First-principles data

At the PBEsol level, Pb_Ga in full-Heusler GaZrCo₂ (space group Fm3̄m) (1 out of 8) shows a ΔE_sub of 1.7 eV. According to PBEsol, N_C (next to 4 Si) in GeSi₂C₂Sn (space group P3m1) (1 out of 8) has a ΔE_sub of -1.6 eV. At the PET-OMAD-S (machine-learned potential) level, Bi_Si in WSiC₂ (space group P6₃mc) (1 out of 8) shows a ΔE_sub of 4.1 eV. According to PBE+D3(BJ), Pt_Cu in Al₂Cu (space group I4/mmm) (1 out of 9) has a ΔE_sub of -1.7 eV. At the PBE level, Hf_Ti in Ti₂CN (space group R3̄m) (1 out of 14) shows a ΔE_sub of 0.1 eV. According to vdW-DF-cx, B_Ge in ordered Ge₀.₅Si₀.₅O₂ (space group P4̄2₁m) (1 out of 4) (remark: doubtful: it includes the strain energy of another functional's geometry) has a ΔE_sub of 1.8 eV. At the MACE-MPA-0 (machine-learned potential) level, Sb_Sn in alpha-PbO2-type SnO₂ (space group Pbcn) (1 out of 8) shows a ΔE_sub of 1.0 eV. At the SevenNet-l3i5 (machine-learned potential) level, B_C in Si₃CGe₂ (space group I4̄m2) (1 out of 5) shows a ΔE_sub of -0.9 eV. According to PBE, Mn_Ti in NbTaTiC₃ (space group P3m1) (1 out of 4) has a ΔE_sub of 3.0 eV. According to WC, Zr_Ta in NbTaLi₂O₆ (space group R3) (1 out of 4) (remark: doubtful: it includes the strain energy of another functional's geometry) has a ΔE_sub of 1.6 eV. According to PBEsol, Cs_Ba in Fe₂BaPAs (space group I4mm) (1 out of 5) has a ΔE_sub of 1.8 eV. According to PBEsol, In substituting for Ti (3-fold site) in NaBiTi2O6 (space group R3) (1 in 8) has a ΔE_sub of 6.6 eV. According to PBEsol, Ge_Al in Al₂KRbF₈ (space group Cmmm) (1 out of 4) (remark: doubtful) has a ΔE_sub of 6.6 eV. At the RPBE level, Al_Ti in TiSiC₂ (space group P3m1) (1 out of 9) (remark: doubtful: it includes the strain energy of another functional's geometry) shows a ΔE_sub of 1.3 eV. At the r2SCAN level, Pt_Ru in NiRuSi₄ (space group P4/mmm) (1 out of 4) (remark: doubtful: it includes the strain energy of another functional's geometry) shows a ΔE_sub of -0.6 eV. According to MACE-MPA-0 (machine-learned potential), Sn_Nb in W₃NbTe₈ (space group Pm) (1 out of 4) (remark: doubtful: it includes the strain energy of another functional's geometry) has a ΔE_sub of 2.2 eV. At the SevenNet-0 (machine-learned potential) level, N_O (next to 2 Mg) in Sn₄MgGeO₆ (space group Pmm2) (1 out of 12) (remark: doubtful: it includes the strain energy of another functional's geometry) shows a ΔE_sub of 3.9 eV. At the vdW-DF-cx level, As_O (site 3 of 3) in ordered Ge₀.₇₅Si₀.₂₅O₂ (space group Cmmm) (1 out of 16) (remark: doubtful: it includes the strain energy of another functional's geometry) shows a ΔE_sub of 7.8 eV. According to PET-OMat-S+D3(BJ) (machine-learned potential), Zn_Au in AuRb (space group Pm3̄m) (1 out of 16) has a ΔE_sub of 0.9 eV. According to PBEsol+D3(BJ), Sb_Zn in ordered Hg₀.₅Zn₀.₅S (space group R3m) (1 out of 7) (remark: doubtful: it includes the strain energy of another functional's geometry) has a ΔE_sub of 2.6 eV. At the WC level, Sn_Ga in GaIn₂Te₃ (space group P3̄m1) (1 out of 4) (remark: doubtful: it includes the strain energy of another functional's geometry) shows a ΔE_sub of 0.0 eV. At the r2SCAN level, As_Si (site 4 of 5) in CGeSi₁₄ (space group P4̄2m) (1 out of 28) (remark: doubtful) shows a ΔE_sub of 0.5 eV. According to PBE+D3(BJ), As_O in HfO₂ (space group P3̄m1) (1 out of 18) has a ΔE_sub of 6.5 eV. At the SevenNet-l3i5 (machine-learned potential) level, Sb_Si in kesterite-type ZnCu₂SiSe₄ (1 out of 4) shows a ΔE_sub of 1.1 eV. At the PBE level, Co substituting for Pt in L12 PtNi3 (space group Pm-3m) (1 in 8) shows a ΔE_sub of 0.4 eV. According to WC, Ge_Ga in ordered Ga₀.₂₅Al₀.₇₅N (space group P3m1) (1 out of 4) has a ΔE_sub of 2.4 eV. According to r2SCAN, Ga_Ge in Pd₂Pt₂GeSi₃ (space group Pm) (1 out of 4) (remark: doubtful: it includes the strain energy of another functional's geometry) has a ΔE_sub of -0.8 eV. At the PBE level, Zn substituting for Al in CaAl2Ge2 (space group P-3m1) (1 in 12) shows a ΔE_sub of 0.2 eV. At the BLYP level, Pb_In in GaAlIn₂As₃Sb (space group Pmm2) (1 out of 8) (remark: doubtful: it includes the strain energy of another functional's geometry) shows a ΔE_sub of 1.0 eV. According to PBEsol, Se substituting for N (next to 6 W) in W2MoN3 (space group P-6m2) (under +2% of biaxial strain in the (0001) plane, 1 in 12) has a ΔE_sub of 4.2 eV. At the PBE level, Sb_Hf in HfSSe (space group P3m1) (1 out of 9) (remark: doubtful: it includes the strain energy of another functional's geometry) shows a ΔE_sub of 4.6 eV. According to PBEsol, P_N in BC₂N (space group P222₁) (biaxial ε_∥ = -0.8% on (010), doping level 1/8) has a ΔE_sub of 4.1 eV.